Q: What does r²SCAN give for Ta3W2V [P4/mmm]?
A: The average DOS within approximately ±0.2 eV of the Fermi level is 1.002 states/eV per atom.

Task: estimate the GGA-PBEsol result for AgSn2Te3 [Immm] (+1% uniaxial strain along [010]).
Answer: average DOS within approximately ±0.2 eV of the Fermi level 0.380 states/eV per atom, strain energy per atom 0.947 meV atom⁻¹ and uniaxial tensile stress (negative in compression) 1.024 GPa